DFT results

Mn1 P1 Ti1 (space group P-62m, #189) by DFT (r2SCAN) -> nearest neighbours (Mn–P) 2.32 Å, nearest neighbours (Ti–P) 2.55 Å